Task: estimate the MACE-MPA-0+D3(BJ) (machine-learned potential) result for WMo₂S₆ in Cm (+1.5% strain along [010], no Poisson relaxation).
Answer: strain energy per atom 3.515 meV/atom and uniaxial tensile stress (negative in compression) 4.169 GPa

Q: What does PET-MAD-S 1.6 (machine-learned potential) give for PbSi₄CGe₄ in Imm2 (+1% biaxial strain parallel to (001))?
A: The strain energy per atom is 1.625 meV/atom and the avg. in-plane stress (+ = tension) is 1.252 GPa.

Q: What does GGA-PBEsol give for ordered Ge₀.₃Si₀.₇ in R3m (+2% (0001) biaxial strain, out-of-plane dimension fixed)?
A: The strain energy per atom is 10.98 meV/atom and the avg. in-plane stress (+ = tension) is 4.027 GPa.

Task: estimate the GGA-PBEsol result for SnCSi₆ in P-42m (-0.5% biaxial strain parallel to (001)).
Answer: strain energy per atom 0.489 meV/atom and avg. in-plane stress (+ = tension) -0.796 GPa

Task: estimate the GGA-PBEsol result for ScAlO₃ (scandium aluminate) in R32 (+1% axial strain in the [0001] direction).
Answer: strain energy per atom 0.717 meV/atom and uniaxial tensile stress (negative in compression) 2.580 GPa

Task: estimate the PBEsol+D3(BJ) result for Mg₂ZnO₃ in P-3m1 (-1% axial strain in the [0001] direction).
Answer: strain energy per atom 0.868 meV/atom and uniaxial tensile stress (negative in compression) -3.019 GPa

Q: What does PET-OMat-S (machine-learned potential) give for Ta₅Ge₃ in I4/mcm (+1% axial strain in the [110] direction)?
A: The strain energy per atom is 1.491 meV/atom and the uniaxial tensile stress (negative in compression) is 2.823 GPa.

Task: estimate the PET-OMat-S+D3(BJ) (machine-learned potential) result for ordered TlGaS₀.₂₅Se₁.₇₅ in Pm (+3% biaxial strain parallel to (001)).
Answer: strain energy per atom 11.14 meV/atom and avg. in-plane stress (+ = tension) 2.077 GPa

Q: What does PET-OMAD-S (machine-learned potential) give for chalcopyrite MgSiP2 in I-42d (+3% biaxial strain in the (001) plane, other dimensions held)?
A: The strain energy per atom is 18.89 meV/atom and the avg. in-plane stress (+ = tension) is 4.568 GPa.

Q: What does r²SCAN give for a free-standing 2D crystal of ordered H₂Mg₀.₅Cd₀.₅O₂ (ε_biax = +1% in plane)?
A: The strain energy per atom is 0.671 meV/atom and the mean normal membrane stress (tension positive) is 0.817 N/m.

Q: What does r2SCAN+D3(BJ) give for zinc-blende ZnS in F-43m (+1% uniaxial strain along [110], other dimensions held)?
A: The strain energy per atom is 0.563 meV/atom and the uniaxial tensile stress (negative in compression) is 1.397 GPa.

Q: What does LDA give for Pb₃ZrTi₂O₉ in Pmm2 (+1.5% biaxial strain parallel to (100))?
A: The strain energy per atom is 3.260 meV/atom and the avg. in-plane stress (+ = tension) is 2.893 GPa.

Q: What does PET-OMat-S (machine-learned potential) give for CuAu-ordered In₀.₅Ga₀.₅P in P-4m2 (+1.5% biaxial strain parallel to (001))?
A: The strain energy per atom is 3.401 meV/atom and the avg. in-plane stress (+ = tension) is 1.477 GPa.

Task: estimate the r²SCAN result for ordered Hf₀.₂₅Ti₀.₇₅O₂ in P2 (+3% biaxial strain parallel to (001)) (remark: doubtful).
Answer: strain energy per atom 19.43 meV/atom

Task: estimate the PET-MAD-S 1.6 (machine-learned potential) result for TaNbP2 in Imm2 (-1% biaxial strain in the (010) plane).
Answer: strain energy per atom 3.201 meV/atom and avg. in-plane stress (+ = tension) -3.166 GPa

Task: estimate the GGA-PBE result for sulvanite-type copper tantalum selenide in P-43m (-1.5% strain along [111], no Poisson relaxation).
Answer: strain energy per atom 1.600 meV/atom

Q: What does LAK give for a free-standing 2D crystal of HfZrTiSe₆ (ε_biax = -0.75% in plane)?
A: The strain energy per atom is 1.308 meV/atom and the mean normal membrane stress (tension positive) is -0.646 N/m.

Task: estimate the PET-OMat-S+D3(BJ) (machine-learned potential) result for schuetteite (Hg₃SO₆) in P3₁21 (+1.2% biaxial strain parallel to (0001)).
Answer: strain energy per atom 2.085 meV/atom and avg. in-plane stress (+ = tension) 1.807 GPa

Q: What does PET-MAD-S 1.6 (machine-learned potential) give for HfTaV₄ in R-3m (-3% biaxial strain parallel to (11-20))?
A: The strain energy per atom is 18.42 meV/atom and the avg. in-plane stress (+ = tension) is -6.511 GPa.

Q: What does PET-MAD-S 1.6 (machine-learned potential) give for β-Sn in I41/amd (+2% biaxial strain in the (001) plane, other dimensions held)?
A: The strain energy per atom is 7.670 meV/atom and the avg. in-plane stress (+ = tension) is 2.113 GPa.

Q: What does GGA-PBEsol give for InGaZnO₄ (IGZO) in R3m (+2% axial strain in the [11-20] direction)?
A: The strain energy per atom is 2.029 meV/atom and the uniaxial tensile stress (negative in compression) is 2.936 GPa.

Task: estimate the MACE-MPA-0 (machine-learned potential) result for Zr₄Co₇Ge₆ in Im-3m (-3% axial strain in the [001] direction).
Answer: strain energy per atom 8.850 meV/atom and uniaxial tensile stress (negative in compression) -6.456 GPa

Task: estimate the PET-OMat-S (machine-learned potential) result for Co₃Ni₃Cd₂C₂ in P4mm (+1.5% biaxial strain parallel to (110)).
Answer: strain energy per atom 4.556 meV/atom and avg. in-plane stress (+ = tension) 4.226 GPa

Q: What does PET-OMAD-S (machine-learned potential) give for ordered V₅Sn₁.₅Si₁.₅ in P-62m (-1.2% biaxial strain parallel to (10-10))?
A: The strain energy per atom is 3.510 meV/atom and the avg. in-plane stress (+ = tension) is -3.295 GPa.

Q: What does SevenNet-0 (machine-learned potential) give for Sc4IrCuAl2 in R-3m (+1% biaxial strain in the (0001) plane, other dimensions held)?
A: The strain energy per atom is 2.285 meV/atom and the avg. in-plane stress (+ = tension) is 1.946 GPa.

Q: What does GGA-PBEsol give for a free-standing 2D crystal of Hg₃AsSe₄I (ε_biax = +1% in plane)?
A: The strain energy per atom is 0.938 meV/atom and the mean normal membrane stress (tension positive) is 0.284 N/m.

Task: estimate the PET-OMat-S (machine-learned potential) result for ordered Cd₀.₅Zn₀.₅S in R3m (-1% biaxial strain parallel to (10-10)).
Answer: strain energy per atom 1.514 meV/atom and avg. in-plane stress (+ = tension) -1.039 GPa

Q: What does PET-OMAD-S (machine-learned potential) give for AuCu₂AsSe₃S in Cm (+1.5% axial strain in the [001] direction)?
A: The strain energy per atom is 0.417 meV/atom and the uniaxial tensile stress (negative in compression) is 0.404 GPa.

Q: What does GGA-PBEsol give for ordered Al₀.₅Ga₀.₅VSe₄ in C2 (+1.5% (001) biaxial strain, out-of-plane dimension fixed)?
A: The strain energy per atom is 1.841 meV/atom and the avg. in-plane stress (+ = tension) is 0.748 GPa.

Task: estimate the GGA-PBEsol result for Pb2HfZrO6 in R3m (+0.5% uniaxial strain along [11-20]).
Answer: strain energy per atom 0.176 meV/atom and uniaxial tensile stress (negative in compression) 0.926 GPa

Q: What does MACE-MPA-0 (machine-learned potential) give for MnNi₃ in Pm-3m (-1.6% biaxial strain parallel to (110))?
A: The strain energy per atom is 6.987 meV/atom and the avg. in-plane stress (+ = tension) is -6.236 GPa.

Q: What does PET-MAD-S 1.6 (machine-learned potential) give for delta-NbNi₃ (-1.2% biaxial strain parallel to (010))?
A: The strain energy per atom is 4.192 meV/atom and the avg. in-plane stress (+ = tension) is -4.620 GPa.